Simulation summary

Compound	Space group	Functional	Result
Sr3PtZn	P21/m, no. 11	r²SCAN	Sr 4d partial density of states at the Fermi level per eV per Sr atom 0.86; Pt 5d partial density of states at the Fermi level per eV per Pt atom 0.14; Zn 3d partial density of states at the Fermi level per eV per Zn atom 0.007
ScHfAg2Sn2	P3m1, no. 156	r²SCAN	Sc 3d partial density of states at the Fermi level per eV per Sc atom 0.73; Hf 5d partial density of states at the Fermi level per eV per Hf atom 0.90; Ag 4d partial density of states at the Fermi level per eV per Ag atom 0.056; Sn 5s partial density of states at the Fermi level per eV per Sn atom 0.013; Sn 5p partial density of states at the Fermi level per eV per Sn atom 0.15
YZrAu2	Amm2, no. 38	r²SCAN	Y 4d partial density of states at the Fermi level per eV per Y atom 0.73; Zr 4d partial density of states at the Fermi level per eV per Zr atom 1.18; Au 5d partial density of states at the Fermi level per eV per Au atom 0.078
Ag3TiSe4	P-43m, no. 215	r2SCAN+rVV10	Ag 4d partial density of states at the Fermi level per eV per Ag atom 0.38; Ti 3d partial density of states at the Fermi level per eV per Ti atom 0.15; Se 4p partial density of states at the Fermi level per eV per Se atom 0.85
Hf6Fe5Cu	Immm, no. 71	r²SCAN	Hf 5d partial density of states at the Fermi level per eV per Hf atom 0.38; Fe 3d partial density of states at the Fermi level per eV per Fe atom 0.32; Cu 3d partial density of states at the Fermi level per eV per Cu atom 0.17
MoIrPt2	Pmm2	r²SCAN	Mo 4d partial density of states at the Fermi level per eV per Mo atom 0.93; Ir 5d partial density of states at the Fermi level per eV per Ir atom 0.56; Pt 5d partial density of states at the Fermi level per eV per Pt atom 0.48
Sr2CaTaO6	C2/m, no. 12	r²SCAN	Sr 4d partial density of states at the Fermi level per eV per Sr atom 0.068; Ca 3d partial density of states at the Fermi level per eV per Ca atom 0.048; Ta 5d partial density of states at the Fermi level per eV per Ta atom 0.010; O 2p partial density of states at the Fermi level per eV per O atom 0.97
Y5Zr	Cm	r²SCAN	Y 4d partial density of states at the Fermi level per eV per Y atom 0.73; Zr 4d partial density of states at the Fermi level per eV per Zr atom 1.05
Ti2PdAu6	C2/m, no. 12	r²SCAN	Ti 3d partial density of states at the Fermi level per eV per Ti atom 1.44; Pd 4d partial density of states at the Fermi level per eV per Pd atom 0.31; Au 5d partial density of states at the Fermi level per eV per Au atom 0.11
BaMgIn6	P4/mmm, no. 123	r²SCAN	Ba 5d partial density of states at the Fermi level per eV per Ba atom 0.30; In 5s partial density of states at the Fermi level per eV per In atom 0.062; In 5p partial density of states at the Fermi level per eV per In atom 0.26
TiNbZn	P4/nmm, no. 129	r²SCAN	Ti 3d partial density of states at the Fermi level per eV per Ti atom 0.97; Nb 4d partial density of states at the Fermi level per eV per Nb atom 0.69; Zn 3d partial density of states at the Fermi level per eV per Zn atom 0.009
Cu5Zn2	C2/c, no. 15	r²SCAN	Cu 3d partial density of states at the Fermi level per eV per Cu atom 0.075; Zn 3d partial density of states at the Fermi level per eV per Zn atom 0.007